| formula | space group | method | remark | result |
|---|---|---|---|---|
| Co2ErGe2 | I4/mmm, no. 139 | r2SCAN | - | net magnetisation without the 4f contribution 0.00 μB per formula unit |
| N2NpSmTe | P21/m, no. 11 | r2SCAN | - | net magnetisation without the 4f contribution 2 μB per formula unit; non-4f contribution to the magnetisation 0.22 T |
| Cs2Se6Tm2U | C2/m, no. 12 | r2SCAN+rVV10 | - | net magnetisation without the 4f contribution 0.00 μB per formula unit |
| Ba4O12Pd3Tb | C2/m, no. 12 | r2SCAN | 4f levels left out | net magnetisation without the 4f contribution 0.99 μB per formula unit; non-4f contribution to the magnetisation 0.039 T; percent spin polarization at the Fermi level excluding 4f moments -76 |
| o-MnO3Tm | - | r2SCAN+U | - | net magnetisation without the 4f contribution 4 μB per formula unit; non-4f contribution to the magnetisation 0.85 T |
| CuO14S2Te2Tm2 | P-1, no. 2 | r2SCAN | - | net magnetisation without the 4f contribution 0.00 μB per formula unit |
| CrHoO6Te | P-31c, no. 163 | r2SCAN+U | - | net magnetisation without the 4f contribution 0.00 μB per formula unit |
| Co4Er5Si14 | P21/c, no. 14 | r2SCAN | - | net magnetisation without the 4f contribution 1.34 μB per formula unit; non-4f contribution to the magnetisation 0.043 T; percent spin polarization at the Fermi level excluding 4f moments 20 |
| Cu2O5Pr2 | Pbam, no. 55 | r2SCAN+U | - | net magnetisation without the 4f contribution 0.00 μB per formula unit |
| Ho2Mn12P7 | P-6 | r2SCAN | - | net magnetisation without the 4f contribution 0.00 μB per formula unit |
| Cu4HoMnP3 | Pnma, no. 62 | r2SCAN | - | net magnetisation without the 4f contribution 0.00 μB per formula unit |
| BaCuO5Pr2 | P4/mbm, no. 127 | r2SCAN | - | net magnetisation without the 4f contribution 1 μB per formula unit; non-4f contribution to the magnetisation 0.087 T |
| Pr2S5U | Pnma, no. 62 | r2SCAN | - | net magnetisation without the 4f contribution 2 μB per formula unit; non-4f contribution to the magnetisation 0.13 T |
| FeLiO6Tb2 | R-3, no. 148 | r2SCAN+U | - | net magnetisation without the 4f contribution 0.00 μB per formula unit |
| GeSmTi | P4/nmm, no. 129 | r2SCAN | - | net magnetisation without the 4f contribution 1.46 μB per formula unit; non-4f contribution to the magnetisation 0.26 T; percent spin polarization at the Fermi level excluding 4f moments 9 |
| Sm5Ga3 | I4/mcm | r2SCAN | - | net magnetisation without the 4f contribution 1.07 μB per formula unit; non-4f contribution to the magnetisation 0.058 T; percent spin polarization at the Fermi level excluding 4f moments 5 |